Computed values

We ran r²SCAN on interstitial oxygen in trigonal Pd2Al3 [P-3m1] (having pushed one Pd off its site) and found that its distance from the O defect atom to the nearest Pd site of the perfect lattice is 1.37 Å.